DFT results

Crystal & Symmetry & Case & Theory & Remark & Surface energy per unit area [J m-2] \\
\hline
B20 NiSi & P213 & (001) surface, 6.7 Å film & PET-MAD-S 1.6 (machine-learned potential) & - & 0.99 \\
Cd2SSe & R3m & (11-20) surface, 8.4 Å film & PBE+D3(BJ) & doubtful: it includes the strain energy of another functional's geometry & 0.56 \\